Formula & System & Method & Remark & ΔE$_{a}$,app (covered − clean), with gas-phase reference states [eV] \\
\hline
MoO$_{2}$Br$_{2}$* dissociation to MoO$_{2}$Br* + Br* on Al/Mo(321) with 5.4 Al atoms/nm² & 1.11 nm² surface supercell & r2SCAN+rVV10//rev-vdW-DF2 & the same calculation in rev-vdW-DF2 missed its lab check on clean surfaces' barriers; the clean surface's value is doubtful & 1.63 \\